First-principles data

Q: What does HSE06 give for tetragonal (P42/nmc) ZrO2 with Ti on 37.5% of the cation sites (stress-free, one quasi-random Zr20Ti12O64 cell) (remark: not checked against measurements; the tetragonal cell is distorted, and is tetragonal only on average)?
A: The shortest axis of the pseudocubic unit cell is 4.950 Å, the pseudocubic lattice parameter b_pc, with a_pc ≤ b_pc ≤ c_pc is 5.001 Å and the length of the longest pseudocubic cell edge is 5.288 Å.

Q: What does r2SCAN give for Al-doped monoclinic ZrO2 (P21/c) with Al on 6.25% of cation sites and charge-compensating vacancies on 1.56% of O sites (coherent with the (001) plane of the polar phase at -2% biaxial strain, in its own most stable orientation, one SQS supercell (Zr30Al2O63)) (remark: not checked against measurements)?
A: The shortest axis of the pseudocubic unit cell is 4.953 Å, the pseudocubic lattice parameter b_pc, with a_pc ≤ b_pc ≤ c_pc is 5.171 Å and the length of the longest pseudocubic cell edge is 5.391 Å.

Q: What does r2SCAN give for Lu-doped tetragonal (P42/nmc) ZrO2 with Lu on 6.25% of cation sites and compensating vacancies on 1.56% of O sites (coherent with the (111) plane of the polar phase at 0% biaxial strain, in its own most stable orientation, one SQS supercell (Zr30Lu2O63)) (remark: not checked against measurements)?
A: The shortest axis of the pseudocubic unit cell is 5.100 Å, the pseudocubic lattice parameter b_pc, with a_pc ≤ b_pc ≤ c_pc is 5.108 Å and the length of the longest pseudocubic cell edge is 5.218 Å.

Q: What does HSE06 give for Zn-doped monoclinic Hf0.5Zr0.5O2 (P21/c) with Zn on 3.12% of cation sites and charge-compensating vacancies on 1.56% of O sites (zero external stress, random alloy modelled by one Zr16Hf15ZnO63 SQS) (remark: not checked against measurements)?
A: The shortest axis of the pseudocubic unit cell is 5.142 Å, the pseudocubic lattice parameter b_pc, with a_pc ≤ b_pc ≤ c_pc is 5.179 Å and the length of the longest pseudocubic cell edge is 5.313 Å.

Task: estimate the HSE06 result for Be-doped tetragonal (P42/nmc) ZrO2 with Be on 3.12% of cation sites and compensating vacancies on 1.56% of O sites (zero external stress, random alloy modelled by one Zr31BeO63 SQS) (remark: not checked against measurements; the tetragonal cell is distorted, and is tetragonal only on average).
Answer: shortest axis of the pseudocubic unit cell 5.078 Å, pseudocubic lattice parameter b_pc, with a_pc ≤ b_pc ≤ c_pc 5.092 Å and length of the longest pseudocubic cell edge 5.198 Å

Task: estimate the r2SCAN+rVV10 result for monoclinic (P21/c) ZrO2 with Al on 3.12% of the cation sites, Y on 3.12% of the cation sites and compensating vacancies on 1.56% of the O sites (stress-free, one quasi-random Zr30AlYO63 cell) (remark: not checked against measurements).
Answer: shortest axis of the pseudocubic unit cell 5.140 Å, pseudocubic lattice parameter b_pc, with a_pc ≤ b_pc ≤ c_pc 5.220 Å and length of the longest pseudocubic cell edge 5.281 Å

Task: estimate the LDA result for tetragonal (P42/nmc) ZrO2 with Sc on 6.25% of the cation sites and compensating vacancies on 1.56% of the O sites (clamped to the polar phase's (111) plane at +2% biaxial strain, in its own lowest orientation, one quasi-random Zr30Sc2O63 cell) (remark: not checked against measurements; the tetragonal cell is distorted, and is tetragonal only on average).
Answer: shortest axis of the pseudocubic unit cell 5.059 Å, pseudocubic lattice parameter b_pc, with a_pc ≤ b_pc ≤ c_pc 5.077 Å and length of the longest pseudocubic cell edge 5.159 Å

Q: What does LDA give for Ti-doped t-ZrO2 (P42/nmc, 6.25% Ti on cation sites) (coherent with the (111) plane of the polar phase at -3% biaxial strain, in its own most stable orientation, one SQS supercell (Zr30Ti2O64)) (remark: not checked against measurements; the tetragonal cell is distorted, and is tetragonal only on average)?
A: The shortest axis of the pseudocubic unit cell is 5.013 Å, the pseudocubic lattice parameter b_pc, with a_pc ≤ b_pc ≤ c_pc is 5.021 Å and the length of the longest pseudocubic cell edge is 5.150 Å.

Q: What does LDA give for monoclinic (P21/c) ZrO2 with Ge on 6.25% of the cation sites, with the dopants filling adjacent cation planes in turn, normal to the polar phase's c axis (stress-free, Zr30Ge2O64 cell) (remark: not checked against measurements)?
A: The shortest axis of the pseudocubic unit cell is 5.073 Å, the pseudocubic lattice parameter b_pc, with a_pc ≤ b_pc ≤ c_pc is 5.131 Å and the length of the longest pseudocubic cell edge is 5.269 Å.

Q: What does LDA give for polar orthorhombic (Pca21) Hf0.5Zr0.5O2 with Ce on 6.25% of the cation sites (clamped to the polar phase's (001) plane at -2% biaxial strain, in its own lowest orientation, one quasi-random Hf15Zr15Ce2O64 cell) (remark: not checked against measurements)?
A: The shortest axis of the pseudocubic unit cell is 4.924 Å, the pseudocubic lattice parameter b_pc, with a_pc ≤ b_pc ≤ c_pc is 5.111 Å and the length of the longest pseudocubic cell edge is 5.237 Å.

Task: estimate the r2SCAN result for tetragonal (P42/nmc) HfO2 with Y on 12.5% of the cation sites and compensating vacancies on 3.12% of the O sites (clamped to the polar phase's (111) plane at 0% biaxial strain, in its own lowest orientation, one quasi-random Hf28Y4O62 cell) (remark: not checked against measurements; the tetragonal cell is distorted, and is tetragonal only on average).
Answer: shortest axis of the pseudocubic unit cell 5.129 Å, pseudocubic lattice parameter b_pc, with a_pc ≤ b_pc ≤ c_pc 5.132 Å and length of the longest pseudocubic cell edge 5.136 Å

Task: estimate the HSE06 result for monoclinic ZrO2, space group P21/c, with Ca on 3.12% and Mo on 3.12% of cation sites (zero external stress, random alloy modelled by one Zr30CaMoO64 SQS) (remark: not checked against measurements).
Answer: shortest axis of the pseudocubic unit cell 5.155 Å, pseudocubic lattice parameter b_pc, with a_pc ≤ b_pc ≤ c_pc 5.196 Å and length of the longest pseudocubic cell edge 5.332 Å

Task: estimate the PBEsol result for monoclinic HfO2 of space group P21/c doped with La at a 3.12% cation-site fraction and F at a 1.56% anion-site fraction (zero external stress, random alloy modelled by one Hf31LaO63F SQS) (remark: not checked against measurements).
Answer: shortest axis of the pseudocubic unit cell 5.122 Å, pseudocubic lattice parameter b_pc, with a_pc ≤ b_pc ≤ c_pc 5.193 Å and length of the longest pseudocubic cell edge 5.287 Å

Task: estimate the r2SCAN+rVV10 result for antipolar Pbca-ZrO2 with 6.25% of the host cations replaced by silicon (coherent with the (001) plane of the polar phase at +2% biaxial strain, in its own most stable orientation, one SQS supercell (Zr30Si2O64)) (remark: not checked against measurements).
Answer: shortest axis of the pseudocubic unit cell 4.935 Å, pseudocubic lattice parameter b_pc, with a_pc ≤ b_pc ≤ c_pc 5.150 Å and length of the longest pseudocubic cell edge 5.412 Å

Q: What does LDA give for antipolar orthorhombic (Pbca) ZrO2 with Y on 12.5% of the cation sites and compensating vacancies on 3.12% of the O sites, with the dopants filling adjacent cation planes in turn, normal to the polar phase's c axis (Zr28Y4O62 supercell, zero stress)?
A: The shortest axis of the pseudocubic unit cell is 5.050 Å, the pseudocubic lattice parameter b_pc, with a_pc ≤ b_pc ≤ c_pc is 5.087 Å and the length of the longest pseudocubic cell edge is 5.171 Å.

Task: estimate the PBEsol result for vacancy-compensated Y-doped Pca2₁ ZrO2, Y on 6.25% of cation sites and vacancies on 1.56% of O sites (coherent with the (111) plane of the polar phase at +1% biaxial strain, in its own most stable orientation, one SQS supercell (Zr30Y2O63)) (remark: not checked against measurements).
Answer: shortest axis of the pseudocubic unit cell 5.086 Å, pseudocubic lattice parameter b_pc, with a_pc ≤ b_pc ≤ c_pc 5.119 Å and length of the longest pseudocubic cell edge 5.282 Å